DFT results

At the DFT (r2SCAN) level, Ga-site Ir (IrGa) in zinc-blende GaP (space group F-43m) (remark: this charge state isn't settled) shows a Bader charge on Ir for defect charge state q = -2 of -0.34 e.

According to DFT (r2SCAN), Ir on Si's site in Si2CN4 (space group Aea2) has a Bader charge on Ir for defect charge state q = +2 of 1.61 e, a Bader charge on Ir for defect charge state q = +1 of 1.51 e, a Bader charge on Ir for defect charge state q = 0 of 1.36 e, a Bader charge on Ir for defect charge state q = -1 of 1.14 e, a Bader charge on Ir for defect charge state q = -2 of 0.91 e and a Bader charge on Ir for defect charge state q = -3 of 0.66 e.